Computed values

With DFT-LDA, we obtain for the (110) surface of PbSn4Se5 [I4/mmm] (9.0 Å film) a surface energy of 0.32 J/m².
Calculations on a L12 Ni3Pt(111) slab [Pm-3m, No. 221] (6.3 Å slab) with SevenNet-l3i5 (machine-learned potential) yield a surface energy of 1.98 J/m².
With DFT (PBEsol), we obtain for a CrSr3N3(0001) slab [P6_3/m, No. 176] (5.2 Å slab) a surface energy of 0.67 J/m².
Calculations on a SC16 AlAs(001) slab (10.4 Å slab) with MACE-MPA-0+D3(BJ) (machine-learned potential) yield a surface energy of 0.71 J/m².